Within HSE06 on r2SCAN geometries, an O atom (bonded to 1 In, 1 Ga and 1 Zn; 3.56 Å from the defect) at an O vacancy (charge 0; the missing O was bonded to 3 In; nearest metals In at 1.9 Å, In at 1.9 Å, In at 2.5 Å, In at 3.0 Å and Ga at 3.4 Å) in amorphous 3:2:1 indium-gallium-zinc oxide (remark: such values missed their lab check; a learned potential made the glass) is found to have a quadrupole coupling C_Q of ¹⁷O of 6.42 MHz.